a single Co adatom on two layers of pseudomorphic Ag on Pt(111) by DFT (PBEsol) (remark: the added element's arrangement is assumed) → shortest adatom–Ag bond length at the saddle point of the hop with the lowest activation energy 2.47 Å, Δz from the clean surface's topmost atom, at the saddle point of the hop with the lowest activation energy 1.87 Å, Bader charge at the transition state of the lowest-barrier hop 0.25 e, absolute Hirshfeld spin moment of the adatom at the saddle point of the easiest hop 2.14 μB